{"compound": "aqueous cleavage of the Si-Si bond of Si(OSiH3)2(SiH3)-SiH3 (a cluster model of silicon under its native oxide) by water", "system": "in neat water with 3 additional explicit waters, direct route without adduct formation", "method": "ωB97M-V/C-PCM//B3LYP-D4", "remark": "this method missed its lab check", "Gibbs free energy barrier at 25 °C (largest rise from the reactants or any preceding minimum) [kJ mol⁻¹]": 101.5, "lg(k/s⁻¹) per bond from Eyring theory in pure H2O at 25 °C": -5.0}
{"compound": "aqueous oxidation of the Si-H bond of Si(OH)-H on an edge of a ten-atom cage cut from silicon and capped with H, as on a (100) face (a cluster model of silicon) by peracetic acid", "system": "multistep oxidation in 1 M etchant with 3 extra explicit solvent waters", "method": "ωB97M-V/SMD//B3LYP-D4", "remark": "this method missed its lab check", "Gibbs free energy barrier at 25 °C (largest rise from the reactants or any preceding minimum) [kJ mol⁻¹]": 96.2, "log10 of the pseudo-first-order Eyring rate constant per bond in s⁻¹ at 25 °C and 1 mol/L etchant": -4.1, "Eyring log(k_2/M⁻¹ s⁻¹) per bond at 25 °C and infinite dilution": -4.1}
{"compound": "aqueous Si–N hydrolysis of the Si(OH)2F-NHSiH3 cluster model of SiN_x with water as the attacking species", "system": "extra explicit H2O: 3, medium: pure water, mechanism: associative", "method": "ωB97M-V/SMD//B3LYP-D4", "remark": "this method missed its lab check; ωB97M-V's Si-N barriers are far below those from measured etch rates", "Gibbs free energy barrier at 25 °C (largest rise from the reactants or any preceding minimum) [kJ mol⁻¹]": 59.4, "lg(k/s⁻¹) per bond from Eyring theory in pure H2O at 25 °C": 2.4}
{"compound": "combined attack by HF(aq) and H3O⁺(aq) on the SiON model cluster Si(NH2)2(OH)-OSiH3 with rupture of the Si–O bond", "system": "1 M pre-complexed etchant, +3 explicit H2O, associative route", "method": "PBE0-D3(BJ)/SMD//B3LYP-D4", "remark": "this method missed its lab check; probably overstates the barrier, as another protonated group would leave first", "Gibbs free energy barrier at 25 °C (largest rise from the reactants or any preceding minimum) [kJ mol⁻¹]": 39.3, "log10 of the pseudo-first-order Eyring rate constant per bond in s⁻¹ at 25 °C and 1 mol/L preassociated etchant": 5.9}
{"compound": "the aqueous oxidation of the Ge-H bond of Ge(GeH3)F2-H (a cluster model of germanium) by peracetic acid", "system": "3 further explicit waters, etchant at 1 mol/L, one-step oxidation", "method": "LC-ωPBE-D3(BJ)/SMD//B3LYP-D4", "remark": "this method missed its lab check; B3LYP-D4 and ωB97M-V disagree, so the saddle may be misplaced; ωB97M-V's barriers for Ge and SiGe are far above those from measured etch rates", "Gibbs free energy barrier at 25 °C (largest rise from the reactants or any preceding minimum) [kJ mol⁻¹]": 162.3, "log10 of the pseudo-first-order Eyring rate constant per bond in s⁻¹ at 25 °C and 1 mol/L etchant": -15.6}
{"compound": "aqueous cleavage of the Ge-S bond of Ge(OH)3-SGeH3 (a cluster model of sulfur-passivated germanium) by acid hydrolysis with H3O⁺", "system": "plus 3 explicit H2O, etchant conc. 1 M, proceeding associatively", "method": "r2SCAN-D4/SMD//B3LYP-D4", "remark": "this method missed its lab check; probably too high, as the hydronium must stay beside the bond", "Gibbs free energy barrier at 25 °C (largest rise from the reactants or any preceding minimum) [kJ mol⁻¹]": 88.2, "log10 of the pseudo-first-order Eyring rate constant per bond in s⁻¹ at 25 °C and 1 mol/L etchant": -2.7}
{"compound": "Si–O bond cleavage in Si(OH)F2-OSiH3 (a cluster model of SiO2) by H2O2 in aqueous solution with the reagent's O–O bond left intact", "system": "1 M etchant, 3 more waters treated explicitly, associative channel, distinct from the lowest-lying path found", "method": "ωB97M-V/SMD//B3LYP-D4", "remark": "this method missed its lab check", "Gibbs free energy barrier at 25 °C (largest rise from the reactants or any preceding minimum) [kJ mol⁻¹]": 69.3}
{"compound": "the aqueous cleavage of the Si-N bond of Si(NH2)2(OH)-NH2 (a cluster model of silicon nitride) by HF", "system": "3 further explicit waters, etchant at 1 mol/L, associative path", "method": "PBE0-D3(BJ)/SMD//B3LYP-D4", "remark": "this method missed its lab check; ωB97M-V's Si-N barriers are far below those from measured etch rates", "Gibbs free energy barrier at 25 °C (largest rise from the reactants or any preceding minimum) [kJ mol⁻¹]": 29.0, "log10 of the pseudo-first-order Eyring rate constant per bond in s⁻¹ at 25 °C and 1 mol/L etchant": 7.7}
{"compound": "wet-etch reaction in which liquid water breaks the Ge-Ge bond of germanium modeled as a Ge(GeH3)2(OH)-GeH3 cluster", "system": "alt. to lowest path found, direct mechanism with no adduct intermediate, pure H₂O, 3 additional explicit H₂O", "method": "ωB97M-V/SMD//B3LYP-D4", "remark": "this method missed its lab check; the vibrations don't confirm a saddle; ωB97M-V's barriers for Ge and SiGe are far above those from measured etch rates", "Gibbs free energy barrier at 25 °C (largest rise from the reactants or any preceding minimum) [kJ mol⁻¹]": 146.3}
{"compound": "aqueous cleavage of the Si-Si bond of Si(OH)-Si across the dimer of a nine-atom cage cut from Si(100) and capped with H (a cluster model of silicon) by HF", "system": "plus 3 explicit H2O, etchant conc. 1 M, proceeding associatively", "method": "ωB97M-V/SMD//B3LYP-D4", "remark": "this method missed its lab check", "Gibbs free energy barrier at 25 °C (largest rise from the reactants or any preceding minimum) [kJ mol⁻¹]": 56.0, "log10 of the pseudo-first-order Eyring rate constant per bond in s⁻¹ at 25 °C and 1 mol/L etchant": 3.0, "Eyring log(k_2/M⁻¹ s⁻¹) per bond at 25 °C and infinite dilution": 3.0}
{"compound": "aqueous cleavage of the Si-Cl bond of Si(OSiH3)3-Cl (a cluster model of SiO2 with leftover Cl) by HF", "system": "1 M etchant, 3 more waters treated explicitly, associative channel, distinct from the lowest-lying path found", "method": "ωB97M-V/SMD//B3LYP-D4", "remark": "this method missed its lab check", "Gibbs free energy barrier at 25 °C (largest rise from the reactants or any preceding minimum) [kJ mol⁻¹]": 52.1}
{"compound": "wet-etch step in which HF in water breaks the Y-O bond of the Y2O3 cluster model YF2(H2O)-OY(OH)2(H2O)", "system": "3 additional explicit waters, etchant concentration 1 mol/L, via initial coordination of the entering group to the metal", "method": "PBE0-D3(BJ)/SMD//B3LYP-D4", "remark": "this method missed its lab check; the metal has fewer neighbors than in many solids, so may react far more easily than its film; the metal may hold too few waters; ωB97M-V's barriers on metals are below measured ones; forms with a further bridge, which can be much lower, were left out", "Gibbs free energy barrier at 25 °C (largest rise from the reactants or any preceding minimum) [kJ mol⁻¹]": 37.3, "log10 of the pseudo-first-order Eyring rate constant per bond in s⁻¹ at 25 °C and 1 mol/L etchant": 6.3}
{"compound": "the aqueous oxidation of the Ge-Ge bond of Ge(GeH3)2(OH)-GeH3 (a cluster model of germanium) by HO2⁻", "system": "3 further explicit waters, etchant at 1 mol/L, one-step oxidation", "method": "ωB97M-V/SMD//B3LYP-D4", "remark": "this method missed its lab check; ωB97M-V's barriers for Ge and SiGe are far above those from measured etch rates", "Gibbs free energy barrier at 25 °C (largest rise from the reactants or any preceding minimum) [kJ mol⁻¹]": 80.2, "log10 of the pseudo-first-order Eyring rate constant per bond in s⁻¹ at 25 °C and 1 mol/L etchant": -1.3, "Eyring log(k_2/M⁻¹ s⁻¹) per bond at 25 °C and infinite dilution": -1.3}
{"compound": "aqueous cleavage of the Si-F bond of Si(SiH3)3-F (a cluster model of silicon after a halogen's etch) by HO2⁻ (keeping its O-O bond)", "system": "1 M etchant, 3 more waters treated explicitly, associative channel, distinct from the lowest-lying path found", "method": "ωB97M-V/SMD//B3LYP-D4", "remark": "this method missed its lab check; rough, as a constrained structure stands in for a saddle", "Gibbs free energy barrier at 25 °C (largest rise from the reactants or any preceding minimum) [kJ mol⁻¹]": 48.0}
{"compound": "the aqueous cleavage of the Si-N bond of SiF-NH at a corner of the cage Si4(NH)6, whose other corners bear H (a cluster model of silicon nitride) by HF with H3O⁺", "system": "3 further explicit waters, etchant at 1 mol/L, its parts already together, an alternative to the lowest path found, associative path", "method": "ωB97M-V/SMD//B3LYP-D4", "remark": "this method missed its lab check; ωB97M-V's Si-N barriers are far below those from measured etch rates", "Gibbs free energy barrier at 25 °C (largest rise from the reactants or any preceding minimum) [kJ mol⁻¹]": 19.8}
{"compound": "the aqueous cleavage of the Si-N bond of Si(NH2)2(OH)-NH2 (a cluster model of silicon nitride) by HF with H3O⁺", "system": "3 further explicit waters, etchant at 1 mol/L, its parts already together, associative path", "method": "ωB97M-V/C-PCM//B3LYP-D4", "remark": "this method missed its lab check; another path, with a much lower barrier, may be taken instead; ωB97M-V's Si-N barriers are far below those from measured etch rates", "Gibbs free energy barrier at 25 °C (largest rise from the reactants or any preceding minimum) [kJ mol⁻¹]": 43.3, "log10 of the pseudo-first-order Eyring rate constant per bond in s⁻¹ at 25 °C and 1 mol/L preassociated etchant": 5.2}
{"compound": "neutral Ge–Si bond hydrolysis in Ge(SiH3)3–SiH3 (SiGe cluster model) in water", "system": "in neat water with 3 additional explicit waters, direct route without adduct formation", "method": "LC-ωPBE-D3(BJ)/SMD//B3LYP-D4", "remark": "this method missed its lab check; ωB97M-V's barriers for Ge and SiGe are far above those from measured etch rates", "Gibbs free energy barrier at 25 °C (largest rise from the reactants or any preceding minimum) [kJ mol⁻¹]": 224.2, "lg(k/s⁻¹) per bond from Eyring theory in pure H2O at 25 °C": -26.5}
{"compound": "aqueous cleavage of the Si-O bond of Si(OH)2-O in the ring Si(OH)2O(Si(OH)2O)2 (a cluster model of strained SiO2) by acid hydrolysis with H3O⁺", "system": "1 M etchant, 3 more waters treated explicitly, associative channel, distinct from the lowest-lying path found", "method": "ωB97M-V/C-PCM//B3LYP-D4", "remark": "this method missed its lab check; probably too high, as the hydronium must stay beside the bond", "Gibbs free energy barrier at 25 °C (largest rise from the reactants or any preceding minimum) [kJ mol⁻¹]": 92.1}
{"compound": "breaking of the silicon-silicon bond in Si(SiH3)2(OH)-SiH3 (a molecular model of silicon) by the F⁻ ion in water", "system": "1 M etchant, 4 more waters treated explicitly, associative channel, distinct from the lowest-lying path found", "method": "r2SCAN-D4/SMD//B3LYP-D4", "remark": "this method missed its lab check", "Gibbs free energy barrier at 25 °C (largest rise from the reactants or any preceding minimum) [kJ mol⁻¹]": 63.4}
{"compound": "the aqueous cleavage of the Si-O bond of SiH-O at a corner of the cage Si4O6, whose other corners bear H (a cluster model of hydrogen silsesquioxane) by water", "system": "3 further explicit waters, in pure water, associative path", "method": "LC-ωPBE-D3(BJ)/SMD//B3LYP-D4", "remark": "this method missed its lab check", "Gibbs free energy barrier at 25 °C (largest rise from the reactants or any preceding minimum) [kJ mol⁻¹]": 49.0, "lg(k/s⁻¹) per bond from Eyring theory in pure H2O at 25 °C": 4.2}
{"compound": "Si-O bond breaking by the HF/H3O⁺ pair in the water-solvated Si(CH3)3-OH cluster model of a low-dielectric-constant organosilicate", "system": "3 extra explicit H2O, [preassociated etchant] = 1 M, direct route, no adduct", "method": "r2SCAN-D4/SMD//B3LYP-D4", "remark": "this method missed its lab check", "Gibbs free energy barrier at 25 °C (largest rise from the reactants or any preceding minimum) [kJ mol⁻¹]": 59.2, "log10 of the pseudo-first-order Eyring rate constant per bond in s⁻¹ at 25 °C and 1 mol/L preassociated etchant": 2.4}
{"compound": "HF-mediated Si–N bond breaking with H3O⁺ participation in the Si(NH2)F2-N(SiH3)2 cluster model of SiN_x in aqueous media", "system": "1 M pre-complexed etchant, +3 explicit H2O, associative route", "method": "ωB97M-V/SMD//B3LYP-D4", "remark": "this method missed its lab check; probably overstates the barrier, as another protonated group would leave first; ωB97M-V's Si-N barriers are far below those from measured etch rates", "Gibbs free energy barrier at 25 °C (largest rise from the reactants or any preceding minimum) [kJ mol⁻¹]": 33.9, "log10 of the pseudo-first-order Eyring rate constant per bond in s⁻¹ at 25 °C and 1 mol/L preassociated etchant": 6.9}
{"compound": "aqueous reaction Si(NH2)2NH(SiH2NH) (ring cluster model of silicon nitride) + HF2⁻ with Si–N cleavage at Si(NH2)2-NH", "system": "plus 3 explicit H2O, etchant conc. 1 M, proceeding associatively", "method": "r2SCAN-D4/SMD//B3LYP-D4", "remark": "this method missed its lab check; ωB97M-V's Si-N barriers are far below those from measured etch rates", "Gibbs free energy barrier at 25 °C (largest rise from the reactants or any preceding minimum) [kJ mol⁻¹]": 33.9, "log10 of the pseudo-first-order Eyring rate constant per bond in s⁻¹ at 25 °C and 1 mol/L etchant": 6.8}
{"compound": "the aqueous oxidation of the Ge-Ge bond of GeH(GeH3)2-GeH3 (a cluster model of germanium) by HO2⁻", "system": "3 further explicit waters, etchant at 1 mol/L, one-step oxidation", "method": "LC-ωPBE-D3(BJ)/SMD//B3LYP-D4", "remark": "this method missed its lab check; ωB97M-V's barriers for Ge and SiGe are far above those from measured etch rates", "Gibbs free energy barrier at 25 °C (largest rise from the reactants or any preceding minimum) [kJ mol⁻¹]": 150.8, "log10 of the pseudo-first-order Eyring rate constant per bond in s⁻¹ at 25 °C and 1 mol/L etchant": -13.6}